Calculated properties

DFT (LDA) run on CoMn in Pmma finished: electronic density of states near the Fermi level (within about 0.4 eV) = 1.142 states/eV per atom
DFT (r2SCAN) run on Al2Ga3N6Sc in P-4m2, neutral missing Al atom (v(Al)), 48-atom cell finished: total spin magnetic moment of the cell = 1 μB, largest atomic spin magnetic moment = 0.403 μB